Within LDA, Se (elemental selenium) in P3121 (-0.8% isotropic strain within the (0001) plane) is found to have a calculated electronic band gap of 0.3 eV. Experimentally, unstrained Se (P3121) has a band gap of 1.8 eV (0 K).

Within optB88-vdW, ordered GeS1.5Se0.5 in P3m1 (constrained to the Sn2S3Se lattice) (remark: doubtful: the gap is so narrow that the bands may be crossed or inverted) is found to have a calculated electronic band gap of 0.1 eV.

NbS2 in P-3m1 was studied in r²SCAN+rVV10, where its V/N equals 20 Å^3/atom.

ordered Hf0.5Zr0.5O2 in P-4m2 (-0.8% uniaxial strain parallel to [110]) was studied in LDA, where its energy difference ΔE with respect to the unstrained lattice equals 1.105 meV/atom and its uniaxial stress (tension positive) equals -3.816 GPa.